DFT results

[revM06] rhombohedral LaRhH6 [R-3m, no. 166]: average volume per atom = 9.4 Å³/atom
[r2SCAN meta-GGA] monoclinic Na2Al2S3Se [C2, no. 5]: frequency of the lowest Γ-point optical mode (negative values denote imaginary frequencies) = 84.50 1/cm, one-third of the trace of the high-frequency dielectric tensor = 3.901, direction-averaged n(0) = 1.975
[r2SCAN+D3(BJ)-ATM] tetragonal Sc6CuAuIn4 [I4/mmm, no. 139], +3% biaxial strain in the (001) plane, other dimensions held: mean density of states in a window of roughly ±0.4 eV centred on E_F = 0.727 states/eV per atom, strain energy E_s = 18.62 meV/atom, mean biaxial stress (tension positive) = 4.570 GPa
[r2SCAN meta-GGA] orthorhombic V2Ni2PtPd [Pmm2, no. 25]: ΔE_f = -0.33 eV/atom
[r2SCAN-L] orthorhombic VW3CN3 [Pmm2, no. 25]: average volume per atom = 10.0 Å³/atom
[N12-SX] hexagonal LiCaP [P63/mmc, no. 194]: calculated lowest direct bandgap = 2.322 eV
[DFT (PBEsol)] monoclinic GaSc2In2N5 [C2/m, no. 12]: bulk modulus B_0 = 197 GPa
[HISS] cubic Cd3Sn [Pm-3m, no. 221]: shear modulus (VRH average) = 6.18 GPa, Young's modulus (Voigt–Reuss–Hill average) = 17.83 GPa, C11 = 77.16 GPa, C12 = 40.71 GPa, C13 = 43.56 GPa, C33 = 66.76 GPa
[HSE06 hybrid DFT] rhombohedral Sc2PbSnO6 [R-3, no. 148]: calculated lowest direct bandgap = 4.615 eV
[BEEF-vdW] tetragonal Li2InCl3 [P-4m2, no. 115], at 4 GPa: calculated band-gap energy = 3.33 eV
[r2SCAN meta-GGA] triclinic RbHSe (rubidium hydrogen selenide) [P-1, no. 2]: one-third of the trace of the high-frequency dielectric tensor = 2.858, direction-averaged n(0) = 1.691
[HISS] cubic ScHf3N4 [Pm-3m, no. 221]: average volume per atom = 11.4 Å³/atom
[PBEsol+D3(BJ)] trigonal Ba3P2O2Se6 [P-3m1, no. 164], +1.5% biaxial strain in the (0001) plane: calculated band-gap energy = 1.15 eV
[PBEsol+D3(BJ)] hexagonal Ga3BN4 [P63mc, no. 186] (remark: doubtful: it includes the strain energy of another functional's geometry): ΔE_mix vs. P63mc GaN and P63mc BN = 142.7 meV/atom
[optB88-vdW] trigonal Hf2Se3Te [P3m1, no. 156], -2.25% uniaxial strain along [1-100], other dimensions held: mean density of states in a window of roughly ±0.2 eV centred on E_F = 0.192 states/eV per atom
[r2SCAN meta-GGA] Ag2CdSiS2Se2 [Fmm2]: electron effective mass m* = 0.16 mₑ